DFT results

| Crystal | Symmetry | Case | Method | Remark | Result |
|---|---|---|---|---|---|
| AgTaO$_{3}$ | R-3c | Cl$_\text{O}$ center, atomic chemical potentials pinned by the products of host decomposition | r2SCAN with HSE06 band edges | further charges may be stable | formation energy in the +1 charge state with the Fermi level at the valence band maximum 1.17 eV |
| CoNiPd6 | P4/mmm | - | DFT (r2SCAN) | - | Co-3d N(E$_{F}$) per eV per Co atom 0.70; Ni-3d N(E$_{F}$) per eV per Ni atom 2.41; Pd-4d N(E$_{F}$) per eV per Pd atom 0.87 |
| SiAs$_{4}$Se$_{8}$ | F-43m | Si$_\text{As}$ center | DD-RSH-CAM | - | (0/1+) defect level above the top of the valence band 0.62 eV; (0/1+) defect level below the bottom of the conduction band 0.38 eV; (1-/0) defect level above the top of the valence band 0.78 eV; (1-/0) defect level below the bottom of the conduction band 0.22 eV |
| Cs2KRhOF5 | I4mm | - | DFT (r2SCAN) | - | effective hole mass parallel to the ab plane 7.0 m0 |
| Y$_{6}$AuSe$_{5}$ | C2/m | - | DFT (r2SCAN) | - | principal component of the electric field gradient at the gold site 3.93 ×10²¹ V/m²; EFG asymmetry parameter η at the Au site 0.46; Au NQCC (absolute value) 52.0 MHz; max. NQR freq. (Au) 26.9 MHz |
| Y$_{2}$AuSn | Amm2 | - | DFT (r2SCAN) | - | principal component of the electric field gradient at the gold site -9.10 ×10²¹ V/m²; EFG asymmetry parameter η at the Au site 0.73; Au NQCC (absolute value) 120 MHz; max. NQR freq. (Au) 65.3 MHz |
| Sr$_{2}$NiNbO$_{6}$ | I4/m | - | r2SCAN+U | - | Ranganathan–Ostoja-Starzewski anisotropy index 0.50 |
| Ba3Zr2S7 | I4/mmm | holes | HSE06 with spin–orbit coupling | - | thermoelectric power (TEP) at 900 K with doping of 1e+18 per cubic centimetre 715 μV K⁻¹; thermoelectric power (TEP) at 900 K with doping of 1e+19 per cubic centimetre 566 μV K⁻¹; thermoelectric power (TEP) at 900 K with doping of 1e+20 per cubic centimetre 371 μV K⁻¹ |